Calculated properties

Calculations on an ordered monolayer of the carboxylic acid C7H6O2 (R-COOH → RCOO* + ½ H2, R = phenyl) on pristine RuAl(110) with rev-vdW-DF2 (remark: this kind of calculation missed its lab check; r2SCAN+rVV10's magnetism here may be an artefact; at one density or more, a carboxylate has bent over, and binds through its carbon too; at one density or more, a ring has leant over, and binds through its carbons) yield a packing density with the lower energy per molecule (3.19 vs. 3.99) of 3.19 molecules/nm². Calculations on an ordered monolayer of the aminosilane C15H36N2Si (O-H* + R-SiMe2(NMe2) → O-SiMe2R* + HNMe2, R = 11-aminoundecyl) on fully OH-capped 4H-SiC(0001) surface, one OH per topmost Si with r²SCAN+rVV10 on rev-vdW-DF2 geometries (remark: this kind of calculation missed its lab check; on the hexagonally stacked one of this polytype's two terraces) yield a most stable coverage by energy per molecule (among 2.04, 2.44 and 3.05) of 2.04 molecules/nm². With r²SCAN+rVV10 on rev-vdW-DF2 geometries, we obtain for an ordered monolayer of the thiol C11H22S (R-SH → RS* + H*, R = undec-10-enyl, H* on a surface anion) on unpassivated (10-10) face of wurtzite ZnO (remark: this kind of calculation missed its lab check) a most stable coverage by energy per molecule (among 2.98, 3.98 and 4.47) of 2.98 molecules/nm². Calculations on an ordered monolayer of the carboxylic acid C7H6O2 (R-COOH → RCOO* + H*, R = phenyl, H* on a surface anion) on bare β-Ga2O3(010) with r²SCAN+rVV10 on rev-vdW-DF2 geometries (remark: this kind of calculation missed its lab check) yield a most stable coverage by energy per molecule (among 1.46, 2.91 and 4.37) of 1.46 molecules/nm². Calculations on an ordered monolayer of the phosphonic acid C8H19O3P (R-PO(OH)2 → RPO3H* + ½ H2, R = octyl) on clean Ru(10-10) with optB88-vdW on rev-vdW-DF2 geometries (remark: this kind of calculation missed its lab check) yield a packing density with the lower energy per molecule (3.49 vs. 4.36) of 4.36 molecules/nm². With r²SCAN+rVV10 on rev-vdW-DF2 geometries, we obtain for an ordered monolayer of the sulfonic acid C4H10O3S (R-SO3H → RSO3* + H*, R = butyl, H* on a surface anion) on bare α-Al2O3(1-102) (remark: this kind of calculation missed its lab check) a packing density with the lower energy per molecule (2.74 vs. 4.11) of 4.11 molecules/nm². With rev-vdW-DF2, we obtain for an ordered monolayer of the phosphonic acid C6H7O3P (R-PO(OH)2 → RPO3* + H2, R = phenyl) on clean Ta(110) (remark: this kind of calculation missed its lab check) a most stable coverage by energy per molecule (among 3.72, 4.35 and 5.21) of 3.72 molecules/nm². With rev-vdW-DF2, we obtain for an ordered monolayer of the phosphonic acid C10H6F17O3P (R-PO(OH)2 → RPO3* + H2, R = 1H,1H,2H,2H-perfluorodecyl) on bare Au(111) (remark: this kind of calculation missed its lab check; without the herringbone reconstruction) a most stable coverage by energy per molecule (among 2.29, 2.75 and 3.43) of 2.75 molecules/nm². Calculations on an ordered monolayer of the phosphonic acid C6H7O3P (R-PO(OH)2 → RPO3H* + H*, R = phenyl, H* on a surface anion) on bare hexagonal La2O3(0001) with BEEF-vdW on rev-vdW-DF2 geometries (remark: this kind of calculation missed its lab check; at one density or more, protons moved, so the layer isn't quite the equation's product; at one density or more, includes a rearrangement of the surface) yield a most stable coverage by energy per molecule (among 2.99, 3.74 and 4.99) of 2.99 molecules/nm². With rev-vdW-DF2, we obtain for an ordered monolayer of the amine C12H27N (R-NH2 → RNH2*, R = dodecyl) on clean Re(0001) (remark: this kind of calculation missed its lab check) a most stable coverage by energy per molecule (among 3.81, 4.36 and 5.08) of 3.81 molecules/nm². With rev-vdW-DF2, we obtain for an ordered monolayer of the carboxylic acid C8H8O2 (R-COOH → RCOO* + ½ H2, R = benzyl) on bare Cu(100) (remark: this kind of calculation missed its lab check) a most stable coverage by energy per molecule (among 3.94, 4.51 and 5.26) of 3.94 molecules/nm². Calculations on an ordered monolayer of the alkyne C6H10 (Ge-H* + R-C≡CH → Ge-CH=CHR*, R = butyl) on Ge(111) with every atop Ge site capped by one H atom with rev-vdW-DF2 (remark: this kind of calculation missed its lab check) yield a packing density with the lower energy per molecule (3.61 vs. 4.81) of 4.81 molecules/nm². Calculations on an ordered monolayer of the sulfonic acid C8H18O3S (R-SO3H → RSO3* + ½ H2, R = octyl) on bare Rh(111) with BEEF-vdW on rev-vdW-DF2 geometries (remark: this kind of calculation missed its lab check) yield a most stable coverage by energy per molecule (among 3.22, 4.02 and 4.6) of 3.22 molecules/nm². Calculations on an ordered monolayer of the thiol C12H26S (R-SH → RS* + ½ H2, R = dodecyl) on bare WC(0001), ending in W with rev-vdW-DF2 (remark: this kind of calculation missed its lab check) yield a most stable coverage by energy per molecule (among 3.9, 4.55 and 5.47) of 3.90 molecules/nm². With r²SCAN+rVV10 on rev-vdW-DF2 geometries, we obtain for an ordered monolayer of the aminosilane C10H16F9NSi (O-H* + R-SiMe2(NMe2) → O-SiMe2R* + HNMe2, R = 1H,1H,2H,2H-perfluorohexyl) on (0001) plane of low quartz (α-SiO2) with a silanol number of 9.7 OH/nm² (all geminal) (remark: this kind of calculation missed its lab check) a most stable coverage by energy per molecule (among 1.95, 2.44 and 3.25) of 1.95 molecules/nm². With BEEF-vdW on rev-vdW-DF2 geometries, we obtain for an ordered monolayer of the thiol C6H6S (R-SH → RS* + H*, R = phenyl, H* on a surface anion) on pristine AlN(10-10) (remark: this kind of calculation missed its lab check) a most stable coverage by energy per molecule (among 2.59, 3.24 and 4.32) of 3.24 molecules/nm². Calculations on an ordered monolayer of the sulfonic acid C4H10O3S (R-SO3H → RSO3* + H*, R = butyl, H* on a surface anion) on bare tetragonal SrTiO3(001), SrO-ended with optB88-vdW on rev-vdW-DF2 geometries (remark: this kind of calculation missed its lab check) yield a most stable coverage by energy per molecule (among 2.2, 3.3 and 4.95) of 2.20 molecules/nm². Calculations on an ordered monolayer of the carboxylic acid C9H18O2 (R-COOH → RCOO* + ½ H2, R = octyl) on clean Pt(111) with r²SCAN+rVV10 on rev-vdW-DF2 geometries (remark: this kind of calculation missed its lab check) yield a most stable coverage by energy per molecule (among 3.75, 4.28 and 5) of 5.00 molecules/nm².